optB88-vdW//rev-vdW-DF2 predicts that adsorbed NH₃ on the (10-15) surface of ruthenium (1.35 nm² surface supercell) (remark: the program warned about an electronic state) has an average binding energy per adsorbate at 7.4 per nm², with negative meaning bound of -0.80 eV.